β-Si3N4(10-10) with 4.5 NH2 and 4.5 NH per nm², etch step (*N)SiF3 + HF(g) + H2O(g) → *NH + H2O(g) + SiF4(g) (HF breaking the last Si-N back bond, with H2O as the proton's relay; once the site has reacted with 2 HF; the site also has a dative bond to *NH2), 1.32 nm² cell / r2SCAN+rVV10 / product N-H bond length (new bond): 1.02 Å
amorphous In-Ga-Zn oxide (In:Ga:Zn = 3:1:1), In atom (neighbours O at 2.13, 2.13, 2.20, 2.30 and 2.40 Å; H at 1.86 Å; nearest metal Ga at 2.93 Å; 1.86 Å from the defect) at an O vacancy with one H 2.8 Å away (charge -1; as H on metal; the missing O was bonded to 3 In; the metals nearest to the vacant site are In at 1.6 Å, In at 1.8 Å, In at 2.3 Å, In at 3.2 Å and Ga at 3.6 Å) / LAK ΔSCF on r2SCAN geometries (remark: not checked against measurements; a learned potential made the glass; it may ionize in a larger cell; metals trap two of the electrons, and in HSE06 such forms are almost never as stable as charge +1; without the cell's charged background, about 0.2 eV higher per unit of positive charge) / In 3d binding energy relative to the average for indium in the defect-free film: 0.14 eV
zinc-blende InP, O substituting for P, +1 charge state, T_d symmetry / HSE06 at r2SCAN's lattice / ⟨d(O–In)⟩ (defect O, 4 neighbors, 64-site cell, 1 k-point): 2.372 Å
otherwise H-covered Si(001)-(2×1) with SB steps (nonrebonded), reaction SiH2Cl* + H* → SiH2* + HCl(g) (elimination from an adsorbed fragment; the group's Cl leaves with the other site's H) at two neighbouring atoms of a step's edge (Si-SiH2Cl and Si-H), lateral cell area of 4.73 nm² / HSE06-D3(BJ)//r2SCAN+rVV10 with a ωB97M-V cluster correction (remark: not checked against measurements; a lower path may exist; the path ends above the lowest product, and the step's own rise may be far lower; the path's product lies well above the lowest) / energetic span δE, max(E_j − E_i) with state j after state i, desorption included: 3.65 eV
Ru(PhEt)(chd) adsorbed on Ru(10-15) precovered with 5.9 NH per nm², 1.69 nm² cell, PhEt: ethylbenzene, chd: 1,3-cyclohexadiene / r2SCAN+rVV10//rev-vdW-DF2 (remark: the same calculation in rev-vdW-DF2 missed its lab check on clean surfaces; a bond is so stretched that an adsorbate may be little more than its pieces; the layer rearranges into a higher form than its reference, and a lower one may exist; an adsorbate's ring lies on the surface, and has nearly left its metal; it may split as it lands; an adsorbed state may be short-lived; the search may have missed a lower arrangement of the layer) / change in E_ads with respect to the pristine surface (positive = less strongly bound): 2.81 eV
α-cristobalite SiO2(101) with 4.9 Si-CH3 per nm², etch step (*O)3Si(CH3) + HF(g) + NH3(g) → (*O)2SiF(CH3) + *OH + NH3(g) (HF breaking the Si-O back bond, with NH3 as the proton's relay), 1.63 nm² cell / RPBE//r2SCAN+rVV10 (remark: not checked against measurements; a better way to the gas may need less) / E_des of the gaseous product: -0.46 eV
In-Ga-O in the amorphous phase (In:Ga at. ratio 3:1), O atom (bonded to 3 In and 1 Ga; 2.57 Å from the defect) at an O vacancy holding two H (charge +2; as one H on metal and a hydroxyl; the missing O was bonded to 2 In and 2 Ga; nearest metals Ga at 1.8 Å, In at 2.4 Å, Ga at 2.4 Å, In at 2.4 Å and Ga at 3.4 Å) / r2SCAN (remark: not checked against measurements; a learned potential made the glass; without the cell's charged background, about 0.2 eV higher per unit of positive charge; with the core hole its sign may differ) / O 1s binding energy shift in the initial-state approximation, relative to the O mean in the pristine film: -0.05 eV / initial-state chemical shift of the O 1s XPS binding energy from the same atom's defect-free value: -0.02 eV
reaction AlH3(N(CH3)3)* → AlH3* + N(CH3)3* on Al/Ir-terminated IrAl(110) precovered with 15.6 Ir per nm², lateral cell area: 1.02 nm² / harmonic transition-state theory on optB88-vdW//rev-vdW-DF2 (remark: the same calculation in rev-vdW-DF2 missed its lab check on clean surfaces' barriers; no saddle, and the path may rise further; may be too fast, as any rise to the separated fragments isn't counted) / base-10 logarithm of the reactive sticking coefficient at 300 °C: 0.0